LDA predicts that MgSbO₂F (P2₁/m, no. 11) (under uniaxial strain of -2% in the [001] direction) has a computed E_g of 3.27 eV. PBEsol predicts that Ti2RhZn (Fm-3m) has a N(E) within ~0.2 eV of E_F of 1.071 states/eV per atom, an average Fermi velocity of 2.471 10⁵ m/s, a G_VRH of 29.60 GPa, an E_VRH of 83.75 GPa, a c11 of 191.4 GPa and a c12 of 149.7 GPa.